| Crystal | Space group | System | Theory | Remark | A_iso(²⁹Si) [MHz] | Silicon-29 dipolar hyperfine coupling constant (A∥ − A_iso)/2 [MHz] |
|---|---|---|---|---|---|---|
| 4H-SiC | - | F interstitial defect complexed with a vanadium substitutional on Si, 4H polytype, charge -2, spin 1, on the hexagonal site of Si, about Cs symmetry, nucleus: Si with 4 C at 1.82 to 1.90 Å, 3.11 Å from the atom with the most spin, mean of 2 alike | hybrid DFT (HSE06) | the isotropic part lacks core polarization | -11.7 | -0.70 |
| diamond cubic Si | Fd-3m | Ga on Si's site next to interstitial Cr, charge 0, spin 5/2, about C3v symmetry, nucleus: Si with 4 Si at 2.35 to 2.36 Å, 4.55 Å from the atom with the most spin, mean of 3 alike | DD-PBE0 on HSE06 geometries | the isotropic part lacks core polarization | -3.27 | -0.18 |
| zincblende Si0.5Ge0.5 | F-43m, No. 216 | Pd substitutional on Si, an ordered alloy, charge +1, spin 1/2, about C3v symmetry, nucleus: Si with 4 Ge at 2.40 Å, 10.02 Å from the atom with the most spin, mean of 3 alike | hybrid DFT (HSE06) | sensitive to the k-mesh; rough, as it's sensitive to the k-mesh; the isotropic part lacks core polarization | -2.85 | -1.11 |
| β-Si3N4 | - | Ag substitutional on Si, charge +1, spin 2, about Cs symmetry, nucleus: Si with 4 N at 1.69 to 1.74 Å, 3.6 Å from the atom with the most spin, mean of 2 alike | PBEsol on HSE06 geometries | the ground state is unsure; the isotropic part lacks core polarization | 3.56 | 0.15 |